DFT results

GGA-PBEsol predicts that Ti6SeO5 (space group P-62m, hexagonal) (-2% (10-10) biaxial strain) has a cell volume per atom of 10 Å³ per atom. HSEsol+SOC gives MgZnTe2 (space group I-42d) (-0.5% biaxial strain in the (110) plane) a wavenumber of the lowest-lying optical phonon at the Brillouin zone centre (negative if imaginary) of 54.67 1/cm. PET-OMAD-S (machine-learned potential) predicts that Hf2Ta2C3N (space group Pmmm) has a cell volume per atom of 11 Å³ per atom. GGA-PBEsol predicts that LaLuS2F2 (space group C2/m, monoclinic) has a formation energy from the elements of -3.0 eV per atom. B3PW91 gives CdHg2In3Sb3Se3 (space group Cm, monoclinic) a calculated bandgap energy of 0.5 eV. GGA-PBEsol predicts that ZrTaGe2Si2 (space group C2/m, monoclinic) has a N(E) within ~0.2 eV of E_F of 0.507 states/eV per atom, an arithmetic mean of the Voigt and Reuss shear moduli of 89.48 GPa, an E_Hill of 220.4 GPa, an intraband plasma frequency ω_p (isotropic average) of 5.124 eV, a ⟨ρλ⟩ (orientational average) of 11.79 10⁻¹⁶ Ω m² and a Poisson's ratio (Voigt–Reuss–Hill average) of 0.232. r²SCAN predicts that Pt2NiRu5 (space group I4/mmm) (on the lattice of Co2NiRu5) has a mean NN distance of 2.557 Å and an average of the 12 shortest interatomic distances from the Pt site of 2.651 Å. GGA-PBEsol predicts that PdNiSi2 (space group Pmn21, orthorhombic) has a θ_D^el of 447.5 K.